{"compound": "InP", "system": "S replacing P next to Be replacing In, charge 0", "method": "r²SCAN", "remark": "such values missed their lab check, which had only other elements; one k-point can split like atoms by about 0.3 eV", "initial-state P 2p BE shift vs. the perfect crystal (avg. of 3 atoms, 2.8 Å from defect center) [eV]": -0.17, "initial-state In 3d BE shift vs. the perfect crystal (avg. of 3 atoms, 3.3 Å from defect center) [eV]": 0.43, "initial-state In 3d BE shift vs. the perfect crystal (avg. of 5 atoms, 4.2 Å from defect center) [eV]": -0.03, "initial-state In 3d BE shift vs. the perfect crystal (avg. of 3 atoms, 5.0 Å from defect center) [eV]": -0.05, "initial-state P 2p BE shift vs. the perfect crystal (avg. of 2 atoms, 5.4 Å from defect center) [eV]": 0.11}